DFT results

Q: What does transition-state theory with Eckart tunneling on ωB97M-V//ωB97X-D3(BJ) give for gas-phase CH$_4$ oxidative addition at the iridium center of [Ir(acac)(CO)$_2$] affording [IrH(acac)(CH$_3$)(CO)$_2$] (acac: acetylacetonate) (remark: this method missed its lab check on rates; may be far slower at low pressure)?
A: The log10 k at 100 °C (high-pressure limit, k in cm³ molecule⁻¹ s⁻¹) is -35.3, the log10 k at 200 °C (high-pressure limit, k in cm³ molecule⁻¹ s⁻¹) is -30.4, the log10 k at 300 °C (high-pressure limit, k in cm³ molecule⁻¹ s⁻¹) is -27.2 and the log10 k at 400 °C (high-pressure limit, k in cm³ molecule⁻¹ s⁻¹) is -24.9.

Q: What does transition-state theory with Eckart tunneling on PBE0-D3(BJ)//ωB97X-D3(BJ) give for the gas-phase reaction SiCl3(CH2CH2CH3) + Si(NH2)4 → Si(NH2)3(NHSiCl2(CH2CH2CH3)) + HCl (second reactant: a molecular model of an amino group; surface modeled: silicon nitride) (remark: not checked against measurements)?
A: The log10 k at 100 °C (high-pressure limit, k in cm³ molecule⁻¹ s⁻¹) is -18.7, the log10 k at 200 °C (high-pressure limit, k in cm³ molecule⁻¹ s⁻¹) is -18.2, the log10 k at 300 °C (high-pressure limit, k in cm³ molecule⁻¹ s⁻¹) is -17.8 and the log10 k at 400 °C (high-pressure limit, k in cm³ molecule⁻¹ s⁻¹) is -17.5.